Calculated properties

We ran HSE on Sn3Si5C8 (P3m1) (at 1 GPa) and found that its calculated band-gap energy is 0.00 eV.
When Ba₂Bi₂O₅ (P2₁/c, monoclinic) (uniaxial [010] strain of +1.5%, laterally clamped) is calculated with r²SCAN, the electron effective mass m* is 0.58 mₑ.